According to DFT-LDA, monoclinic Ga2Al3InN6 (Pm) (remark: doubtful: it includes the strain energy of another functional's geometry) has an energy of mixing from InGa5N6 and InAl5N6 in the Pm structure of -4.839 meV/atom.